At the harmonic transition-state theory on rev-vdW-DF2 level, the dissociation of adsorbed CHCHCCHC into adsorbed CCHCCHC and H on Ni(111) (remark: this method missed its lab check on barriers) shows a log10 k_fwd (s⁻¹) at 200 °C of 6.4, a log10 k_fwd (s⁻¹) at 300 °C of 7.6, a log10 k_fwd (s⁻¹) at 400 °C of 8.4 and a log10 of the site-normalized backward rate constant in s⁻¹ at unit coverages, 300 °C of 8.0.
According to rev-vdW-DF2//r2SCAN+rVV10, tetrakis(dimethylamido)hafnium adsorbed on a full inhibitor layer of pyrrole (bound by pyrrole + OH* → C4H4N* + H2O; 3.3 per nm²) on a-HfO2 with a surface OH coverage of 6.7 per nm² (slab cell with a surface area of 1.19 nm²) (remark: not checked against measurements; one patch of a glass that a learned potential made) has an energy change on adsorption of the intact molecule (negative if bound) of -0.84 eV.
According to rev-vdW-DF2//r2SCAN+rVV10, the reaction 2 Sb (top layer) → Sb2(g) + a dimer vacancy (desorption of a group V dimer) at the two atoms of one dimer (bare Sb and bare Sb) on clean Si(001)-(2×1) surface, εxx = εyy = −3.0% (lateral cell area of 2.22 nm²) (remark: not checked against measurements; a structure isn't fully relaxed; its electronic state is in doubt) has a reaction energy to the separated products of 4.55 eV.
According to r2SCAN + transition-state theory with a kT/h prefactor, a regular silicon-silicon bond near the interface of SiO2 with (001) silicon (structural model 3) (1.6 Å into the Si from interface 1, total charge +1, reaction: Si-H-Si → Si-Si + H on a nearby anion) (remark: one path at one site in one model; the products have a lower arrangement; not checked against measurements) has a log10 k_−1 (k_−1 in s⁻¹, reverse step, ZPE-corrected) at 125 °C of 6.0 and a log10 k_−1 (k_−1 in s⁻¹, reverse step, ZPE-corrected) at 400 °C of 9.1.
According to HSE06 (partly with r2SCAN force constants) + T-matrix and Boltzmann transport, interstitial Au in diamond-cubic Ge (space group Fd-3m) (charge +1, no free-carrier scattering, 1e20 defects/cm³) (remark: the same calculation in r2SCAN missed its lab check on dopants that give free carriers; rough, as an atom is too loosely held to be harmonic) has a phonon thermal conductivity at 300 K with mean free paths limited to 20 nm by boundary scattering of 6.13 W/m-K, a phonon thermal conductivity at 300 K with mean free paths limited to 100 nm by boundary scattering of 10.4 W/m-K and a phonon thermal conductivity at 300 K with mean free paths limited to 1000 nm by boundary scattering of 14.9 W/m-K.
According to rev-vdW-DF2, the dissociation of adsorbed CH2CO into adsorbed CHCO and H on Mo(110) (remark: this method missed its lab check) has an activation energy from the adsorbed reactant of 0.55 eV and an apparent activation energy relative to the gas-phase reactant of -2.28 eV.
According to r2SCAN + transition-state theory with a kT/h prefactor, an O vacancy near the interface of amorphous HfO2 on amorphous In2O3 (2.0 Å into the amorphous HfO2 from interface 1, total charge +1, reaction: H in the O vacancy → the vacancy + H on a nearby anion) (remark: one path at one site in one model; not checked against measurements) has a log10 kf (kf in s⁻¹, ZPE-corrected) at 125 °C of -5.7 and a log10 kf (kf in s⁻¹, ZPE-corrected) at 400 °C of 2.1.
According to DD-RSH-CAM, a La substitutional on W in 2H-WS2 (space group P6_3/mmc) has a closest lanthanum–sulfur distance, charge state -3 of 2.67 Å and an off-center distance of the La dopant, charge state -3 of 0.01 Å.
According to HSE06-D3(BJ)//r2SCAN+rVV10 with a ωB97M-V cluster correction, the etch step (*N)2(*NH)Si(OH) + HF(g) + HF(g) → (*N)2SiF(OH)···*NH2 + HF(g) (HF adding across the Si-N back bond (to *NH), with a second HF as the proton's relay) on β-Si3N4(0001) with OH and NH coverages of 6.0 and 6.0 nm⁻² (1.50 nm² slab model) (remark: r2SCAN+rVV10 missed its lab check on barriers; a higher saddle may lie on the way; the surface is metastable, as it has a lower form) has an Ea (from the adsorbed state) of 0.97 eV, a relative TS energy (separated reactants = 0) of -0.11 eV, a reverse energy barrier ΔE‡ relative to an intermediate of 0.71 eV and an overall barrier height (greatest energy of any state above any preceding one, desorption steps included) of 1.54 eV.
At the transition-state theory on optB88-vdW//r2SCAN+rVV10 level, the reaction HfCp(NMe2)3 → C11H22HfN3* + H* (by C-H scission; HfCp(NMe2)3 = (cyclopentadienyl)tris(dimethylamido)hafnium) at a full inhibitor layer of isopropanol (bound by iPrOH → C3H7O* + ½ H2; 3.8 per nm²), less one molecule per cell, on bare Ru(0001) slab (1.57 nm² periodic slab, gas held at 10 Pa) (remark: not checked against measurements; an unconfirmed saddle; the inhibitors move aside, over an unknown barrier; with estimated vibrations) shows an Arrhenius activation energy at 250 °C, relative to the adsorbed state of 0.53 eV, a lg(k/s⁻¹) for the reaction starting from the adsorbed state, 250 °C of 8.0, a log10(k_−1/s⁻¹) for the reverse step at 250 °C of 6.3 and a log10 of the reactive sticking coefficient at 250 °C of -3.3.
According to PBEsol ΔSCF on r2SCAN+rVV10 geometries, a C atom (in C12H33HfN4; bonded to 3 H and N; C-N 1.48 Å) of reacted Hf(NEtMe)4 (turned into C12H33HfN4 (with H from the slab, on O)) on amorphous SiO2 surface at a coverage of 4.1 OH per nm² (areal coverage of 0.69 per square nanometer) (remark: its lab check passed, but had no case like this; one small patch, and a learned potential made the glass; the surface is metastable, as it has a lower form; other products may be lower) has a BE(C 1s) relative to E_vac of the surface prior to adsorption (single-line experimental calibration) of 290.55 eV.
According to harmonic transition-state theory on rev-vdW-DF2, the transformation of surface-bound Cp into surface-bound CHCHCHCHCH on Ir(111) (remark: this method missed its lab check on barriers) has a log10 k_fwd (s⁻¹) at 200 °C of 1.6, a log10 k_fwd (s⁻¹) at 300 °C of 3.7, a log10 k_fwd (s⁻¹) at 400 °C of 5.1 and a log10 of the reverse rate constant in s⁻¹ at 300 °C of 4.2.
According to optB88-vdW//r2SCAN+rVV10, the reaction MoCl5 → MoCl5* (between the inhibitors) at a full inhibitor layer of ethanol (bound by EtOH → C2H5O* + ½ H2; 6.7 per nm²) on bare W(110) slab (slab cell with a surface area of 1.48 nm²) (remark: not checked against measurements; the inhibitors move aside, over an unknown barrier) has a reaction energy to the adsorbed products, relative to the separated reactants of -1.19 eV.
According to r2SCAN meta-GGA, the bound O–vacancy pair, with the vacancy on the Pd site, in Pd2Si (space group P-62m) (lowest-energy Pd site, O coordinated to 2 Si) (remark: not checked against measurements; the whole cell distorts, so it may depend much on the cell's size) has an Eb of interstitial O to the vacancy (no ZPE, Eb > 0 for attraction) of 1.14 eV and a ZPE-corrected binding energy of interstitial oxygen to the vacancy (positive for attraction) of 1.13 eV.
At the HSE06 on r2SCAN geometries level, a Zn atom (neighbours O at 1.92, 2.08 and 2.13 Å; H at 1.63 Å; nearest metal Ga at 3.14 Å; 1.63 Å from the defect) at interstitial H (charge -1; as H on metal; nearest metals Zn at 1.6 Å, Ga at 1.9 Å, Zn at 2.7 Å, Zn at 3.0 Å and Zn at 3.6 Å) in InGaZnO4 (amorphous) (remark: such values missed their lab check; a learned potential made the glass; usually not the lowest form at this charge) shows a QCC C_Q for Zn-67 of -29.3 MHz and a quadrupolar asymmetry parameter ηQ of 0.37.
At the r2SCAN meta-GGA level, an Al atom (bonded to 1 O at 2.01 Å and 8 Ti at 2.74 to 3.12 Å; in the electrode's outer plane) in a stack of Ti3AlC(001)/amorphous HfO2/Ti3AlC(001) (remark: one small model of the interface; the stack's own moments are left out) shows a ground-state Bader charge of Al of -0.55 e.
At the optB88-vdW//rev-vdW-DF2 level, CH3N(CH2)CHCN(CH2)CH3* on the Ni-terminated δ-Ni2Si(100) surface (axes b < a < c) (remark: the same calculation in rev-vdW-DF2 missed its lab check) shows a formation energy relative to CH4(g), NH3(g) and H2(g) of 6.29 eV.
According to optB88-vdW//rev-vdW-DF2, the reaction Mo((CH3)3CNH)((CH3)3CN)(NH)* → Mo((CH3)3CN)2(NH)* + H* on Mo/N-terminated β-Mo2N(001) (remark: this method puts whole depositions too far uphill) has a ΔrE for separately adsorbed species of -0.21 eV.
At the r2SCAN meta-GGA level, a Ru substitutional on Hf in HfSiO4 (space group I4_1/amd) (remark: the spin is unsure) shows a number of unpaired electrons (q = +2) of 2, a number of unpaired electrons (q = +1) of 3, a number of unpaired electrons (q = -1) of 5, a number of unpaired electrons (q = -4) of 0.0, a Ru site-projected magnetic moment inside the PAW augmentation sphere, defect charge +2 of 1.27 μ_B and a Ru site-projected magnetic moment inside the PAW augmentation sphere, defect charge +1 of 2.10 μ_B.
According to HSE06 (relaxed in HSE06) + transition-state theory with r2SCAN prefactors, hydrogen interstitial defect in a-In-Ga-O, In/Ga = 3/1 (averaged across sites) (remark: a learned potential made the glass; not checked against measurements; in r2SCAN it would probably ionise first at some sites) has a log10 of the jump rate in Hz at 100 °C, lowest-barrier H hop between metal neighbours, charge state -1 of 3.1, a log10 of the jump rate in Hz at 250 °C, lowest-barrier H hop between metal neighbours, charge state -1 of 5.9 and a log10 of the jump rate in Hz at 400 °C, lowest-barrier H hop between metal neighbours, charge state -1 of 7.4.
At the LC-ωPBE-D3(BJ)/SMD//B3LYP-D4 level, the wet-etch step in which aqueous HF2⁻ breaks the Si-C bond of the SiCN cluster model Si(NH2)3-CH2SiH3 (microsolvated by 3 extra waters, 1 mol/L etchant, associative route) (remark: this method missed its lab check) shows a Gibbs free energy of the reactant complex relative to the separated reactants at 25 °C of 14.1 kJ/mol, a relative Gibbs energy of TS1 (Si-F formation, 25 °C, separated reactants taken as zero) of 29.1 kJ/mol, a ΔG of the first intermediate (adduct) vs. separated reactants at 25 °C of -13.4 kJ/mol, a G(TS2) − G(separated reactants) for the Si–O bond-forming and H-transfer step at 25 °C of 73.8 kJ/mol, a ΔG(separated reactants → adduct Int2) at 25 °C of -0.6 kJ/mol and a Gibbs energy of the third transition state relative to the separated reactants (Si-C breaks and H transfer, 25 °C) of 103.6 kJ/mol.
According to r2SCAN-D4//ωB97X-D3(BJ), the gas-phase dissociative electron attachment e⁻ + Ru(allyl)Cl(CO)2 → RuCl(CO)2 + allyl⁻ (remark: not checked against measurements) has a thermodynamic threshold energy at 0 K of 1.78 eV.
According to r2SCAN meta-GGA, an O atom (bonded to 3 Ga; to 3 Ga and 1 Zn without the defect; 3.93 Å from the defect) at an O vacancy holding one H (charge -1; as H on metal; the missing O was bonded to 3 Ga; nearest metals Ga at 1.4 Å, Zn at 2.0 Å, Ga at 2.3 Å, Zn at 3.0 Å and Ga at 3.2 Å) in amorphous InGaZnO_x (In/Ga/Zn molar ratio 1/2/1) (remark: not checked against measurements; a learned potential made the glass; metals trap two of the electrons, and in HSE06 such forms are almost never as stable as charge +1; without the cell's charged background, about 0.2 eV higher per unit of positive charge; with the core hole its sign may differ) has an initial-state O 1s core-level shift (CLS) from the mean O binding energy in the defect-free film of -0.08 eV and an initial-state O 1s core-level shift (CLS) from the same atom's binding energy in the pristine structure of 0.14 eV.
According to ωB97M-V//ωB97X-D3(BJ), the gas-phase ion-pair formation e⁻ + GaH(NMe2)2 → Ga(NMe2)2⁺ + H⁻ + e⁻ (remark: not checked against measurements) has a thermodynamic threshold energy at 0 K of 8.94 eV.
According to transition-state theory on HSE06-D3(BJ)//r2SCAN+rVV10, the reaction Si2H6(g) → SiH3* + SiH3* (dissociative adsorption) at the two atoms of one dimer (bare Si and bare Si) on otherwise H-covered Si0.75Ge0.25(001)-2×1, strained to the lattice of Si (−1.0%) (2.36 nm² cell) (remark: r2SCAN+rVV10 missed its lab check on barriers; one random arrangement of the alloy) has a log₁₀ of the rate of crossing the barrier from the gas, per free site, in s⁻¹, at p = 1 Torr and T = 400 °C of 2.1, a log₁₀ of the rate of crossing the barrier from the gas, per free site, in s⁻¹, at p = 1 Torr and T = 600 °C of 2.1, a log₁₀ of the rate of crossing the barrier from the gas, per free site, in s⁻¹, at p = 1 Torr and T = 800 °C of 2.2, a log₁₀ of the rate of crossing the barrier from the gas, per free site, in s⁻¹, at p = 1 Torr and T = 1000 °C of 2.3, a log10(k/s⁻¹) from the adsorbed state at 400 °C of 8.6 and a log10(k/s⁻¹) from the adsorbed state at 600 °C of 9.5.
At the CCSD(T)//ωB97X-D3(BJ) level, the gas-phase ion-pair formation e⁻ + In(vinyl)2 → In(vinyl)⁺ + C2H3⁻ + e⁻ (remark: not checked against measurements) shows a thermodynamic threshold energy at 0 K of 8.25 eV.
According to HSE06 ΔSCF on r2SCAN+rVV10 geometries, a surface O atom (bonded to H and Si; level with the surface's top heavy atom; one of 4 alike) of Si0.5Ge0.5(100) with OH and H coadsorbed at the Si and Ge sites, respectively, of every dimer, on alternate sides of the row (remark: one random arrangement of the alloy) has an O 1s CEBE (vs. vacuum, calibrated to one measured line) of 536.50 eV.
At the scalar-relativistic r2SCAN level, a free pair of neutral vanadium and strontium atoms (lowest-energy electronic solution found, interaction potential in units of the bare nucleus–nucleus Coulomb energy) (remark: not checked against measurements) shows a screening function of the repulsive pair potential at 0.25 Å of 0.182, a screening function of the repulsive pair potential at 0.3 Å of 0.144, a screening function of the repulsive pair potential at 0.35 Å of 0.115, a screening function of the repulsive pair potential at 0.4 Å of 0.0902, a screening function of the repulsive pair potential at 0.45 Å of 0.0721 and a screening function of the repulsive pair potential at 0.5 Å of 0.0589.
According to TASK on r2SCAN geometries, Si3Ge (space group P-4m2) in which Al replaces 6.25% of the Ge atoms (7.5×10²⁰ cm⁻³) (ordered alloy, neutral dopants in a periodic supercell, undoped r2SCAN lattice parameters, without SOC) (remark: the same calculation in HSE06 missed its lab check) has a rigid-band optical mass of the undoped host at the same hole density of 0.315 m0 and a ħω_p (unscreened, undoped host in the RBA, equal hole density) of 1.82 eV.
According to ωB97M-V/SMD//B3LYP-D4, the hydrolytic cleavage of the Si–H bond in Si(SiH3)2F-H (a cluster representing silicon) in liquid water (+3 explicit H2O, pure H2O, associative) (remark: this method missed its lab check) has an electronic energy of the pre-reaction complex with respect to the separated reactants of -29.8 kJ/mol, an electronic energy of the first transition state (Si–O bond formation with 2 hydrogen transfers) with respect to the isolated reactants of 18.2 kJ/mol, an electronic energy of INT (adduct) relative to infinitely separated reactants of 19.1 kJ/mol, an electronic energy at the second saddle point (breaking Si···H bond, transfer of H) with the separated reactants taken as zero of 39.6 kJ/mol and an electronic energy change from the isolated reactants to the product complex of -78.8 kJ/mol.
At the r2SCAN meta-GGA level, near-interfacial V_In defect containing 3 added H atoms, a-Al2O3 on a-In3GaZn2O8 (2.3 Å into the a-In3GaZn2O8 from interface 1) (remark: one site in one model; not checked against measurements) shows a total binding energy with respect to 3 isolated H atoms (positive = stable), with the charge state held at 0 of 13.58 eV and an E_bind(3 H) referenced to free atoms, positive for binding, at EF = midgap of a-In3GaZn2O8 of 13.58 eV.
According to PBE0-D3(BJ)//ωB97X-D3(BJ), the gas-phase reaction Mo(MeCp)(CO)(NO) + cyclo[NHSiH2NHSiH2] → MoH(cyclo[NSiH2NHSiH2])(MeCp)(CO)(NO) (second reactant: a molecular model of a silazane ring of two Si; surface modeled: silicon nitride) (remark: not checked against measurements; a structure keeps a stray imaginary mode) has a Δ‡H at 298 K (singlet PES, referenced to separated reactants) of -33.1 kJ/mol.